amorphous Si3N4, surface groups: 4.3 NH2/nm² + 4.3 NH/nm², reaction N-H* + MoOF4 → N-MoOF3* + HF at a full inhibitor layer of acetylacetone (enol) (bound by Hacac + NH2* → C5H7O2* + NH3; 3.4 per nm²), 1.16 nm² surface unit cell
functional: optB88-vdW//r2SCAN+rVV10
remark: not checked against measurements; its edge-sharing tetrahedra may be unusually reactive; one patch of a glass that a learned potential made; the slab has a lower form
energy change of reaction from isolated reactants to adsorbed products: 0.39 eV
ΔE_rxn (separated reactants → separated products): 0.69 eV

silylation channel of the gas-phase WF6 + SiHCl3 reaction leading to W(SiCl3)F5 + HF
functional: transition-state theory with Eckart tunneling on r2SCAN-D4//ωB97X-D3(BJ)
remark: not checked against measurements
log10 rate constant (cm3 molecule-1 s-1, 100 °C, high-P limit): -44.5
log10 rate constant (cm3 molecule-1 s-1, 200 °C, high-P limit): -38.1
log10 rate constant (cm3 molecule-1 s-1, 300 °C, high-P limit): -34.0
log10 rate constant (cm3 molecule-1 s-1, 400 °C, high-P limit): -31.0

SiF3N(CH3)2(a) → SiF2N(CH3)2(a) + F(a) on CoSi(100)-Co/Si
functional: harmonic transition-state theory on r2SCAN+rVV10//rev-vdW-DF2
remark: the same calculation in rev-vdW-DF2 missed its lab check on barriers; the slab's lower magnetic state isn't used
log10 of the forward rate constant in s⁻¹ at 200 °C: 3.9
log10 of the forward rate constant in s⁻¹ at 300 °C: 5.3
log10 of the forward rate constant in s⁻¹ at 400 °C: 6.2
log10 k_b (s⁻¹ per site, unit coverages) at 300 °C: -1.3
log10 of the reactive sticking coefficient at 300 °C: -4.0

gas-phase reaction GeMe3F → GeMe2F + Me
functional: PBE0-D3(BJ)
d_reactant(Ge-C), leaving ligand: 1.936 Å
total Wiberg-Mayer bond order to the dissociating ligand: 0.90
relaxed force constant (1/compliance constant) of the scissile bond: 269 N/m
sum of Bader atomic charges over the leaving ligand in the reactant: -0.37 e
electronic dissociation energy to unrelaxed fragments: 381 kJ mol⁻¹